DFT results

Crystal & Symmetry & Theory & Density [g/cm^3] & Formation energy ΔEcp relative to the most competing phases [meV atom⁻¹] \\
\hline
LiDyO₂ & Pnma, no. 62 & r²SCAN0 & 6.86 & -6 \\